Simulation summary

## Fe3MoO6 in R3
r2SCAN+U results
E_form: -1.8 eV atom⁻¹

## GaNiCuS₃ in No. 20
DFT (r2SCAN) results
E_form: -0.6 eV atom⁻¹

## CrBi₂SbS₆ in No. 166
r2SCAN+rVV10 results
E_form: -0.3 eV atom⁻¹

## Rh₂Mg₂O₅ in No. 1, spin-unpolarized
r2SCAN+U results
E_form: -1.9 eV atom⁻¹

## Ta7C in C2/m
DFT (r2SCAN) results
E_form: -0.2 eV atom⁻¹

## Sc3WN5 in R-3m
DFT (r2SCAN) results
E_form: -1.6 eV atom⁻¹

## Ga₂Fe₅Si in No. 139
DFT (r2SCAN) results
E_form: -0.1 eV atom⁻¹

## CoSnWO6 in Pbcn
r2SCAN+U+rVV10 results
E_form: -1.9 eV atom⁻¹

## VZr₂SrN₅ in No. 194
DFT (r2SCAN) results
E_form: -1.3 eV atom⁻¹

## YLa₅Ge₄ in No. 140
DFT (r2SCAN) results
E_form: -0.8 eV atom⁻¹

## VCaSiO₅ in No. 14
DFT (r2SCAN) results
E_form: -3.1 eV atom⁻¹

## Mn2GeSe5 in P-3m1
r2SCAN+rVV10 results
E_form: -0.5 eV atom⁻¹